formula; system; theory; remark; result
clean platinum (111) surface; inhibitor layer of butylphosphonic acid (bound by BuPO3H2 → PC4H10O3* + ½ H2), 1.67 nm² supercell; rev-vdW-DF2//r²SCAN+rVV10; "r2SCAN+rVV10 missed its lab check on layers' densities and losses; this form may be reached only by further steps"; stepwise reaction energy per added molecule for a coverage increase from 0 to 0.6 molecules/nm² -0.79 eV
clean (100)-oriented TiN surface; inhibitor layer of (dimethylamino)dimethyl(octyl)silane (bound by SiMe2(nOct)(NMe2) → SiC12H28N* + ½ H2), 1.78 nm² supercell; optB88-vdW//r²SCAN+rVV10; "r2SCAN+rVV10 missed its lab check on layers' densities and losses; this layer may not form"; stepwise reaction energy per added molecule for a coverage increase from 0 to 0.6 molecules/nm² -1.23 eV
clean copper (111) surface; inhibitor layer of CF3C2H4SH (bound by CF3C2H4SH → C3H4SF3* + ½ H2), 1.48 nm² supercell; rev-vdW-DF2//r²SCAN+rVV10; r2SCAN+rVV10 missed its lab check on layers' densities and losses; stepwise reaction energy per added molecule for a coverage increase from 0 to 0.7 molecules/nm² -1.07 eV
distorted bare cubic TaN(100) surface; inhibitor layer of pyridine (bound by pyridine → C5H4N* + ½ H2), 1.54 nm² supercell; optB88-vdW//r²SCAN+rVV10; "r2SCAN+rVV10 missed its lab check on layers' densities and losses; its electronic state is in doubt; r2SCAN+rVV10's magnetism here may be an artefact"; stepwise reaction energy per added molecule for a coverage increase from 0 to 0.6 molecules/nm² -1.91 eV
clean molybdenum (110) surface; inhibitor layer of benzenethiol (bound by PhSH → C6H5S* + ½ H2), 1.54 nm² supercell; r²SCAN+rVV10; this method missed its lab check on layers' densities and losses; stepwise reaction energy per added molecule for a coverage increase from 0 to 0.7 molecules/nm² -4.97 eV
clean rhodium (111) surface; inhibitor layer of butanethiol (bound by BuSH → C4H9S* + ½ H2), 0.99 nm² supercell; RPBE//r²SCAN+rVV10; "r2SCAN+rVV10 missed its lab check on layers' densities and losses; its electronic state is in doubt"; stepwise reaction energy per added molecule for a coverage increase from 0 to 1 molecules/nm² -1.01 eV
clean (110)-oriented NiAl surface; inhibitor layer of butanethiol (bound by BuSH → C4H9S* + ½ H2), 0.92 nm² supercell; r²SCAN+rVV10; this method missed its lab check on layers' densities and losses; stepwise reaction energy per added molecule for a coverage increase from 0 to 1.1 molecules/nm² -1.53 eV
model Ru native oxide: disordered RuO₂ overlayer on Ru(0001), 3.8 OH per nm²; inhibitor layer of pyridine (bound by pyridine → pyridine*), 1.57 nm² supercell; optB88-vdW//r²SCAN+rVV10; "r2SCAN+rVV10 missed its lab check on layers' densities and losses; its electronic state is in doubt; one patch of a glass that a learned potential made"; stepwise reaction energy per added molecule for a coverage increase from 0 to 0.6 molecules/nm² -1.62 eV
amorphous Al₂O₃ surface with an OH density of 7.2 nm⁻²; inhibitor layer of (3-aminopropyl)triethoxysilane (bound by APTES + H* → SiC7H18NO2* + C2H6O), 1.11 nm² supercell; optB88-vdW//r²SCAN+rVV10; "r2SCAN+rVV10 missed its lab check on layers' densities and losses; one more molecule would fit; one patch of a glass that a learned potential made; the slab has a lower form"; stepwise reaction energy per added molecule for a coverage increase from 0 to 0.9 molecules/nm² -2.28 eV
bare W(110); inhibitor layer of pinacolborane (bound by HBpin → BC6H12O2* + ½ H2), 1.48 nm² cell; RPBE//r²SCAN+rVV10; r2SCAN+rVV10 missed its lab check on layers' densities and losses; stepwise reaction energy per added molecule for a coverage increase from 0 to 0.7 molecules/nm² 0.11 eV
amorphous HfO₂ surface with an OH density of 6.7 nm⁻²; inhibitor layer of (dimethylamino)dimethyl(octyl)silane (bound by SiMe2(nOct)(NMe2) + H* → SiC10H23* + C2H7N), 1.19 nm² supercell; r²SCAN+rVV10; "this method missed its lab check on layers' densities and losses; one patch of a glass that a learned potential made; sensitive to the site; this layer may not form"; stepwise reaction energy per added molecule for a coverage increase from 0 to 0.8 molecules/nm² -1.78 eV
clean iridium (111) surface; inhibitor layer of butanethiol (bound by BuSH → C4H9S* + ½ H2), 1.59 nm² supercell; rev-vdW-DF2//r²SCAN+rVV10; r2SCAN+rVV10 missed its lab check on layers' densities and losses; stepwise reaction energy per added molecule for a coverage increase from 0 to 0.6 molecules/nm² -2.02 eV
bare Ru(10-10); inhibitor layer of aniline (bound by aniline → C6H6N* + ½ H2), 0.92 nm² cell; RPBE//r²SCAN+rVV10; "r2SCAN+rVV10 missed its lab check on layers' densities and losses; its electronic state is in doubt; this form may be reached only by further steps"; stepwise reaction energy per added molecule for a coverage increase from 0 to 1.1 molecules/nm² -0.94 eV
a-MoO₃ surface (4.1 OH nm⁻²) representing the native oxide of molybdenum; inhibitor layer of bis(dimethylamino)dimethylsilane (bound by SiMe2(NMe2)2 + H* → SiC4H12N* + C2H7N), 1.46 nm² supercell; HSE06-D3(BJ)//r²SCAN+rVV10; "r2SCAN+rVV10 missed its lab check on layers' densities and losses; one patch of a glass that a learned potential made; this layer may not form"; stepwise reaction energy per added molecule for a coverage increase from 0 to 0.7 molecules/nm² -1.30 eV
clean tantalum (110) surface; inhibitor layer of butanethiol (bound by BuSH → C4H9S* + ½ H2), 1.23 nm² supercell; r²SCAN+rVV10; this method missed its lab check on layers' densities and losses; stepwise reaction energy per added molecule for a coverage increase from 0 to 0.8 molecules/nm² -3.69 eV